Computed values

optB88-vdW//rev-vdW-DF2 predicts that the C₆H₆ adlayer on the Mo/Si-terminated (110) surface of tetragonal MoSi₂ (slab area 1.25 × 10⁻¹⁴ cm² per cell) (remark: not checked against measurements) has a mean adsorption energy per adsorbate (negative if bound) (0.8 per nm²) of -0.82 eV, a mean adsorption energy per adsorbate (negative if bound) (1.6 per nm²) of -0.82 eV, a mean adsorption energy per adsorbate (negative if bound) (2.4 per nm²) of -0.80 eV and a mean adsorption energy per adsorbate (negative if bound) (3.2 per nm²) of -0.77 eV.

rev-vdW-DF2 gives PF₃ adsorbed on Co/Si-terminated CoSi(100) (slab area 1.17 × 10⁻¹⁴ cm² per cell) (remark: not checked against measurements; at best metastable in rev-vdW-DF2; a forced packing, past saturation) a mean adsorption energy per adsorbate (negative if bound) (6.0 per nm²) of -1.30 eV.

r²SCAN+rVV10//rev-vdW-DF2 gives adsorbed C₆H₆ on the (10-15) surface of ruthenium (slab area 1.69 × 10⁻¹⁴ cm² per cell) (remark: not checked against measurements; at best metastable in rev-vdW-DF2; a forced packing, past saturation) a mean adsorption energy per adsorbate (negative if bound) (3.5 per nm²) of -1.46 eV.

r²SCAN+rVV10//rev-vdW-DF2 gives adsorbed NO on the (111) surface of molybdenum (slab area 1.2 × 10⁻¹⁴ cm² per cell) a mean adsorption energy per adsorbate (negative if bound) (0.8 per nm²) of -3.62 eV, a mean adsorption energy per adsorbate (negative if bound) (3.3 per nm²) of -3.77 eV, a mean adsorption energy per adsorbate (negative if bound) (7.5 per nm²) of -3.49 eV and a mean adsorption energy per adsorbate (negative if bound) (9.2 per nm²) of -3.23 eV.

r²SCAN+rVV10//rev-vdW-DF2 gives CO adsorbed on Ni/Si-terminated NiSi(111) (slab area 1.16 × 10⁻¹⁴ cm² per cell) (remark: not checked against measurements; the surface itself rearranges; at best metastable in rev-vdW-DF2; a forced packing, past saturation) a mean adsorption energy per adsorbate (negative if bound) (12.1 per nm²) of -0.67 eV.

r²SCAN+rVV10//rev-vdW-DF2 predicts that the CO adsorbate layer on the N termination of ε-TaN(10-11) (slab area 1.12 × 10⁻¹⁴ cm² per cell) (remark: not checked against measurements; the surface itself rearranges; at best metastable in rev-vdW-DF2; a forced packing, past saturation) has a mean adsorption energy per adsorbate (negative if bound) (15.2 per nm²) of -0.59 eV.

r²SCAN+rVV10//rev-vdW-DF2 predicts that AlCl adsorbed on Al/Ir-terminated IrAl(110) (slab area 1.02 × 10⁻¹⁴ cm² per cell) (remark: not checked against measurements) has a mean adsorption energy per adsorbate (negative if bound) (7.8 per nm²) of -3.66 eV and a mean adsorption energy per adsorbate (negative if bound) (8.8 per nm²) of -3.52 eV.

optB88-vdW//rev-vdW-DF2 predicts that an adlayer of CO on Ni(111) (0.85 nm² cell) (remark: not checked against measurements; a forced packing, past saturation) has a mean adsorption energy per adsorbate (negative if bound) (15.3 per nm²) of -1.32 eV.